Computed values

At the rev-vdW-DF2 level, Zn(hfac) adsorbed on Ir(111) (hfac: hexafluoroacetylacetonate) shows a longest C-F bond length within the adsorbate of 1.36 Å. At the scalar-relativistic ωB97M-V level, an isolated Ni⁰–Mo⁰ atom pair (energies in the center-of-mass system, collision at zero impact parameter, lowest state found) (remark: not checked against measurements) shows a distance of closest approach (at 1000 eV) of 0.602 Å and a distance of closest approach (at 3000 eV) of 0.4241 Å. According to r2SCAN-D4//ωB97X-D3(BJ), gaseous Ru(allyl)2 (name: bis(allyl)ruthenium) (remark: a ground state's spin is unsure) has an electronic energy of the triplet relative to the singlet of 0.06 eV. According to ωB97M-V/SMD//B3LYP-D4 with 12 explicit outer waters, the aqueous equilibrium [Fe(H2O)6]³⁺ + H2P2O7²⁻ ⇌ [Fe(H2P2O7)(H2O)4]⁺ + 2 H2O (ligand, in any protonation state: pyrophosphate) (remark: this method missed its lab check; the method's mean absolute error on like measurements is 1.8 log units) has a log10 of the binding constant at 25 °C of 6.3 and a standard Gibbs energy of reaction at 25 °C of -36.1 kJ/mol. At the optB88-vdW//rev-vdW-DF2 level, OSiO* → SiO* + O* on Mo(321) (remark: the same calculation in rev-vdW-DF2 missed its lab check) shows an activation barrier from the adsorbed reactant of 0.32 eV. At the r2SCAN+rVV10 with HSE06 band edges level, a manganese atom occupying a cadmium lattice site (Mn_Cd) in Mg3CdTe4 (P-43m, no. 215) (ordered phase of the alloy, optimal growth conditions for incorporation, chemical potentials of -0.23 eV (Mn) and 0 eV (Cd) relative to their elemental references) (remark: the defect may not keep this charge in a larger cell; not checked against measurements) shows a formation energy with Fermi level at valence band top (charge +2) of 0.74 eV and a formation energy with Fermi level at valence band top (charge -1) of 3.54 eV. According to LAK on r2SCAN geometries, an O atom (bonded to 2 In and 2 Zn; 2.62 Å from the defect) at an O vacancy holding two H (charge 0; as two H on metals; the missing O was bonded to 3 In and 1 Zn; nearest metals Zn at 2.1 Å, In at 2.2 Å, In at 2.3 Å, In at 2.5 Å and Zn at 3.1 Å) in amorphous indium gallium zinc oxide with an atomic ratio of In:Ga:Zn = 4:2:3 (remark: such values missed their lab check; a learned potential made the glass) has a quadrupole coupling C_Q of ¹⁷O of 2.82 MHz. At the ωB97M-V//PBE0-D3(BJ) level, the gas-phase reaction GaMe2F → GaMeF + Me (remark: not checked against measurements) shows a bond dissociation enthalpy at 298 K of 314.6 kJ/mol, a Gibbs energy of reaction at 298 K and 1 bar of 269 kJ/mol, a Gibbs energy of reaction at 500 K and 1 bar of 236 kJ/mol and a Gibbs energy of reaction at 700 K and 1 bar of 204 kJ/mol. According to PBE0-D3(BJ), gaseous AlH(CH3)Cl has a Al-C distance (centre to ligand) of 1.936 Å, a Al-Cl distance (centre to ligand) of 2.105 Å, a Al-H distance (centre to ligand) of 1.577 Å, an intrinsic atomic orbital charge on the central Al of 0.99 e and a Bader charge on the central Al of 2.29 e. At the r2SCAN on r2SCAN+rVV10 geometries level, a surface O atom (bonded to H and Si, and to Nb of the adsorbate; donating an H bond to O; level with the adsorbate-free surface's top heavy atom) beside intact adsorbed Nb(OEt)5 on α-cristobalite SiO2(101) surface with 4.9 single silanol groups per nm² (areal coverage of 0.61 per square nanometer) shows a Bader charge of O (ground state) of -1.50 e and a Bader charge of O (with the core hole, counting its charge) of -1.04 e. According to r2SCAN-D4//ωB97X-D3(BJ), the gas-phase electron-impact dissociative ionization e + B(SiCl3)Cl2 → BCl2⁺ + SiCl3 + 2e (remark: not checked against measurements) has a thermochemical threshold energy at 0 K of 10.88 eV. According to hybrid DFT (HSE06), Al on Si's site in HfSiO4 (I41/amd) (net spin 2 μB at charge +1 and 1 μB at charge 0) (remark: the same atoms are lower as another defect; such values missed their lab check) has an effective phonon energy (charge +1, along the +1/0 configuration coordinate) of 28 meV, a relaxation energy (charge 0, from the geometry of charge +1) of 0.99 eV, a Huang Rhys factor (charge 0, from the geometry of charge +1) of 24, an effective phonon energy (charge 0, along the +1/0 configuration coordinate) of 33 meV and an emission width at 0 K (electron capture at charge +1) of 0.46 eV. According to detailed balance with unit sticking on rev-vdW-DF2, adsorbed CH3F on Si-terminated NiSi2(111) (remark: this method missed its lab check on binding energies) has a log10 of the desorption rate constant in s⁻¹ (200 °C) of 12.4, a log10 of the desorption rate constant in s⁻¹ (300 °C) of 12.5 and a log10 of the desorption rate constant in s⁻¹ (400 °C) of 12.6. At the r2SCAN-D4//ωB97X-D3(BJ) level, the gas-phase ion-pair formation e⁻ + SnMe3(OH) → SnMe3⁺ + OH⁻ + e⁻ (remark: not checked against measurements) shows a thermochemical threshold energy at 0 K of 8.72 eV. According to r2SCAN with half a core hole, an O atom (of a hydroxyl; neighbours Zn at 2.03 Å (which has 4 O), Zn at 2.04 Å (4 O), Zn at 2.09 Å (4 O); H at 1.003 Å; 1.0 Å from the defect) at interstitial H (charge +1; as a hydroxyl; nearest metals Zn at 2.3 Å, Zn at 2.4 Å, Zn at 2.4 Å, Zn at 2.6 Å and Zn at 2.6 Å) in non-crystalline In-Zn oxide of metal composition In:Zn = 1:3 (spectrum broadened by 1 eV, photon energies calibrated using the experimental ZnO peak) (remark: not checked against measurements; a learned potential made the glass) has a peak cross-section of the O K-edge absorption (the only peak) of 1.43 Mb. At the DFT (PBEsol) level, an NbOI2-type monolayer of NbOCl2 (at +2% strain along the metal-oxygen chain axis with the other axis held, relaxed from a polar start) (remark: not checked against measurements) shows a valence band maximum relative to the vacuum above of -5.892 eV and a conduction band minimum relative to the vacuum above of -4.953 eV. At the HSE06 on r2SCAN geometries level, an O atom (bonded to 1 In and 2 Ga; 3.86 Å from the defect) at an O vacancy (charge +2; the missing O was bonded to 3 In and 1 Zn; nearest metals In at 2.2 Å, In at 2.4 Å, In at 2.8 Å, In at 3.3 Å and Zn at 3.5 Å) in a-InGaZnO4 at a low density of 5.53 g/cm³ (remark: such values missed their lab check; a learned potential made the glass; includes a lasting rearrangement of the glass) shows a quadrupole coupling C_Q of ¹⁷O of 6.67 MHz. At the rev-vdW-DF2 level, MeNH2 adsorbed on bare cubic TaN(100), distorted (0.65 intact molecules per nm²) (remark: the thin slab distorts; the surface is metastable, as it has a lower form) shows a shortest bond from adsorbate N to surface Ta of 2.29 Å. At the CCSD(T)//ωB97X-D3(BJ) level, the gas-phase dissociative electron attachment e⁻ + SiCl(NMe2) → Si(NMe2) + Cl⁻ (remark: not checked against measurements) shows a thermochemical threshold energy at 0 K of 0.95 eV. According to r2SCAN-D4/SMD//B3LYP-D4 with no outer waters, the aqueous conversion of [Al(C5H9NO2)(OH)(H2O)4]²⁺ (octahedral, singlet, ligand bound by 1 carboxyl O, protonated at amine N) to [Al(C5H8NO2)(H2O)4]²⁺ (octahedral, singlet, ligand bound by 1 amine N and 1 carboxyl O) (balanced by liquid water; ligand, in any protonation state: L-prolinate) (remark: not checked against measurements) has a standard Gibbs energy change at 25 °C of 14.5 kJ/mol. At the ωB97M-V//ωB97X-D3(BJ) level, the gas-phase dissociative ionization e⁻ + PtOCl → PtO⁺ + Cl + 2 e⁻ (remark: not checked against measurements; a ground state's spin is unsure; spin-contaminated) shows a thermochemical threshold energy at 0 K of 12.97 eV. According to DFT (PBEsol), the band of the antisymmetric N-H stretch of weakly hydrogen-bonded NH2 bonded to Si (5 modes per cell) at the reacting site after the step N-H* + MoCl5 → N-MoCl4* + HCl on β-Si3N4(0001) with 6.0 NH2 and 6.0 NH per nm² (1.5 nm² cell) (remark: such values missed their lab check in r2SCAN+rVV10; the product may have lower forms) has a harmonic wavenumber (intensity-weighted mean) of 3489 cm-1. According to HISS, oxygen vacancy near the a-Al2O3/a-SiO2 interface (1.7 Å deep in the a-SiO2 layer measured from interface 1, bonded to 2 Si) (remark: one site in one model; not converged with the cell's size; the same calculation in HSE06 missed its lab check) has a transition level above valence band of amorphous Al2O3 (+2/0) of 3.37 eV. According to r2SCAN+rVV10, the tetragonal (P42/nmc) phase of ZrO2 doped with Be on 9.38% of cation sites, with 4.69% of the O sites vacant for charge compensation (fully relaxed, single Zr29Be3O61 SQS) (remark: the tetragonal cell is distorted, and is tetragonal only on average) has a mean Bader charge of Be of 1.76 e, a mean Bader charge of Zr of 2.69 e and a mean Bader charge of O of -1.36 e.